Computed values

## dried amorphous SiO2, with strained, exposed Si and 1.4 free OH per nm², O atom (in C3H9HfO3; bonded to C and Hf, and to Si of the surface) of reacted Hf(OMe)4 (split into C3H9HfO3 (on O and Si) and CH3O (on Si)), coverage 0.69 per nm²
HSE06 ΔSCF on r2SCAN+rVV10 geometries results
remark: its lab check passed, but had no case like this; one small patch, and a learned potential made the glass; the surface is metastable, as it has a lower form; other products may be lower
binding energy Eb of the oxygen 1s level with respect to the vacuum level of the surface without adsorbates (calibrated to one measured line): 539.11 eV
O 1s binding energy shift relative to the substrate peak: 0.95 eV